Calculated properties

At the r²SCAN+rVV10 with PBEsol's Born charges and ε∞ level, BaZrO3 (perovskite, 8 f.u.) with Ta-for-Zr substitution (×2) and Ba vacancy (×1) (minimum-energy arrangement found, unstressed, SG R-3m, axes of the pseudocubic cell labeled a ≤ b ≤ c, single domain, T = 0 K, fixed strain) (remark: this method missed its lab check) shows a lowest principal value of the static dielectric constant κ of 50.5, an intermediate principal static dielectric constant of 50.5 and an ε_static (largest eigenvalue) of 57.5.

According to PBEsol, perovskite BaZrO3 with 2 Zr replaced by Sn in a supercell of 8 formula units (one quasi-random cell, stress-free, space group Cmcm, pseudocubic axes a ≤ b ≤ c, single domain at 0 K and fixed strain) (remark: the same calculation in r2SCAN+rVV10 missed its lab check; its symmetry isn't settled) has a lowest principal value of the static dielectric constant κ of 37.1, an intermediate principal static dielectric constant of 41.5 and an ε_static (largest eigenvalue) of 44.5.

According to PBEsol, Ruddlesden-Popper Ca4Zr3O10 ((001) film at -2% biaxial strain, space group P21/c, the ideal Ruddlesden-Popper cell's axes a ≤ b, single domain at 0 K and fixed strain) (remark: not checked against measurements; the Ruddlesden-Popper cell can't hold tilts that may lower it) has a lowest principal value of the static dielectric constant κ of 24.7, an intermediate principal static dielectric constant of 29.4 and an ε_static (largest eigenvalue) of 41.2.

At the PBEsol level, (La, Sc) co-substituted perovskite CaTiO3 (4 La on Ca sites and 4 Sc on Ti sites per 8 formula units) (one stress-free quasi-random supercell, space group: P1, pseudocubic axes: a ≤ b ≤ c, single domain, temperature: 0 K, strain: fixed) (remark: the same calculation in r2SCAN+rVV10 missed its lab check; the perovskite cell's tilts and polarity may come from its cation order; functionals disagree over twofold along one direction; the cell is polar, so this may be a frozen ferroelectric's response; r2SCAN+rVV10 overestimates undoped CaTiO3's permittivity) shows a lowest principal value of the static dielectric constant κ of 43.4, an intermediate principal static dielectric constant of 59.6 and an ε_static (largest eigenvalue) of 67.6.